Computed values

* methylated amorphous SiO2 (a model of SiOCH), with 2.8 Si-CH3 and 1.4 OH per nm², bis(cyclopentadienyl)cobalt adsorbed on a full inhibitor layer of bis(dimethylamino)dimethylsilane (bound by SiMe2(NMe2)2 + H* → SiC4H12N* + C2H7N; 0.7 per nm²), 1.45 nm² cell: r2SCAN+rVV10 (remark: one patch of a glass that a learned potential made; the slab may have a lower form) d$_{min}$(H_molecule–O_surface) 2.49 Å, Co height of the precursor above the pristine layer's top heavy atom 0.2 Å, q$_{Bader}$ of the adsorbed molecule 0.01 e